Calculated properties

Task: estimate the r²SCAN result for the (11-20) WMnBaO6 surface in P312, no. 149 (thickness t = 7.6 Å).
Answer: surface energy 0.95 J/m²

Task: estimate the r2SCAN+rVV10 result for the (100) NiIrBaAs2 surface in I-4m2, no. 119 (thickness t = 4.0 Å).
Answer: surface energy 0.96 J/m²

Task: estimate the LDA result for the (110) Ti3Te4 surface in C2/m, no. 12 (thickness t = 7.1 Å).
Answer: surface energy 0.92 J/m²

Task: estimate the r2SCAN+SOC result for the (110) ZnRu4Hf5 surface in P4/mmm, no. 123 (thickness t = 9.1 Å) (remark: doubtful: it includes the strain energy of another functional's geometry).
Answer: surface energy 2.33 J/m²